First-principles data

Task: estimate the ωB97M-V with measured sublimation enthalpies result for the reaction Mo(N(CH3)2)4(g) + 8 HCOOH(g) → Mo(s) + 16 CO(g) + 20 H2(g) + 2 N2(g) (remark: this method missed its lab check).
Answer: 298 K reaction enthalpy 12.86 eV